Simulation summary

ωB97M-V/SMD//B3LYP-D4 run on the aqueous oxidation of the Ge-Si bond of Ge(SiH3)(OH)2-SiH3 (a cluster model of SiGe) by HO2⁻, 1 further explicit water, etchant at 1 mol/L, multistep oxidation (remark: this method missed its lab check; with so few waters the separated reactants lie too high, so the etchant seems too reactive) finished: electronic energy of the reactant complex relative to the separated reactants = -48.7 kJ/mol, electronic energy of the first transition state relative to the separated reactants (Si-O forms) = -44.4 kJ/mol, electronic energy of the first intermediate relative to the separated reactants (with the bond whole) = -72.8 kJ/mol, electronic energy of the second intermediate relative to the separated reactants (with the bond broken and nothing in its place) = -89.6 kJ/mol, electronic energy of the third transition state relative to the separated reactants (Ge-O forms and O-O breaks) = -38.6 kJ/mol, electronic energy of the product complex relative to the separated reactants = -525.1 kJ/mol
detailed balance with unit sticking on rev-vdW-DF2 run on C2H4 adsorbed on Si-terminated MnP-type RhSi(011) (axes b < a < c) (remark: this method missed its lab check on binding energies) finished: log10 of the desorption rate constant in s⁻¹ (200 °C) = 6.6, log10 of the desorption rate constant in s⁻¹ (300 °C) = 8.4, log10 of the desorption rate constant in s⁻¹ (400 °C) = 9.7
DFT (PBEsol) run on β-Si3N4 [P63/m], P on N's site next to a vacancy of N, in the lowest form on its migration path (remark: a rival form or path lies close; not checked against measurements) finished: relaxation volume (charge +1, Fermi level at the valence band top) = 7.8 Å³, relaxation volume (charge +1, Fermi level at the conduction band bottom) = 9.9 Å³
DFT (PBEsol) run on Cu_1 on Ru(10-10) (remark: the same calculation in r2SCAN+rVV10 missed its lab check on metal adatoms) finished: adsorption energy from the free atom (negative if bound) = -3.969 eV
harmonic transition-state theory on optB88-vdW//rev-vdW-DF2 run on surface step Cu(CH3)* + H* → Cu* + CH4* on the Cu(111) surface (remark: the same calculation in rev-vdW-DF2 missed its lab check on barriers; the saddle is only one stage's, and another may be higher; DFT didn't follow the whole path) finished: log10 of the forward rate constant in s⁻¹ (200 °C, per site at unit coverages) = 5.0, log10 of the forward rate constant in s⁻¹ (300 °C, per site at unit coverages) = 6.5, log10 of the forward rate constant in s⁻¹ (400 °C, per site at unit coverages) = 7.5, log10 of the backward rate constant in s⁻¹ (300 °C, per site at unit coverages) = 0.4
ωB97M-V/SMD//B3LYP-D4 run on first transition state in the aqueous cleavage of the Si-C bond of Si(OH)3-CH3 (a cluster model of a low-k organosilicate) by water (helped by NH3), 3 further explicit waters, etchant at 1 mol/L, associative path; at this point: Si-O forms and H transfer finished: Si-C Wiberg bond order (bond to the leaving group) = 0.76, intrinsic atomic orbital charge on the central Si = 1.78 e, intrinsic atomic orbital charge on the leaving C = -0.93 e, Si-O Wiberg bond order (forming bond) = 0.44
rev-vdW-DF2//r2SCAN+rVV10 run on otherwise clean Si(001)-2×1, reaction Br* + H* → HBr(g) (recombinative desorption) at neighbouring atoms of two dimers in one row (Si-Br and Si-H), 2.36 nm² cell (remark: r2SCAN+rVV10 missed its lab check on barriers; no saddle was found; the reference surface relaxed to a lower form) finished: activation barrier = 2.41 eV
hybrid DFT (HSE06) run on baddeleyite-type hafnium oxide, Ru atom occupying a Hf lattice site, charge 0, spin 1, about C1 symmetry, nucleus: O with 3 Hf at 2.08 to 2.14 Å, 2.68 Å from the atom with the most spin finished: net p spin on the atom (in its PAW sphere) = 0.035 electrons